Calculations on Hf2ZrPd3Zn6 (space group Imm2, #44) with PET-MAD-S 1.6 (machine-learned potential) (remark: without LO-TO splitting) yield a highest zone-center phonon frequency of 219 cm-1. With GGA-PBEsol, we obtain for W2Nb (space group Cmmm, #65) a lowest optical phonon at the zone centre (negative if imaginary) of 121.5 cm⁻¹. Calculations on NiPtCu8 (space group P4/m, #83) (-0.8% equibiaxial strain in (001)) with r2SCAN meta-GGA yield a volume of 11.7 Å³/atom. With LDA (VWN), we obtain for Sc2AlN3 (space group Immm, #71) (at 5 gigapascals) a theoretical smallest direct gap of 1.438 eV. With HSE06 hybrid DFT, we obtain for HfTeH2 (space group Pmn21) a shear modulus (Hill average) of 57.88 GPa, a Young's modulus (Hill average) of 143.2 GPa, a Poisson's ratio (Hill average) of 0.237, a longitudinal speed of sound in a polycrystal of 4.243 km/s, a transverse speed of sound in a polycrystal of 2.490 km/s and an elastic Debye temperature of 343.4 K. With WC, we obtain for La2PtO2 (space group I4/mmm, #139) a formation energy of -2.63 eV/atom. Calculations on Ta5In3 (space group Cmmm, #65) with HSE12s yield a theoretical band gap of 0.00 eV. Calculations on KCuS (space group P-6m2) with GGA-PBEsol yield an elastic constant C13 of 15.93 GPa, an elastic constant C33 of 62.96 GPa, an elastic constant C44 of 19.17 GPa, a Poisson's ratio (Hill average) of 0.249, a longitudinal speed of sound in a polycrystal of 4.959 km/s and a transverse speed of sound in a polycrystal of 2.867 km/s.